Simulation summary

| Crystal | Symmetry | Method | Electron occupation of the 2p subshell per fluorine atom | Occupied F 2p band center relative to the valence band maximum [eV] |
|---|---|---|---|---|
| LiTlHfF₆ (lithium thallium hafnium fluoride) | P3̄1c, trigonal | r²SCAN | 5.6 | -2.76 |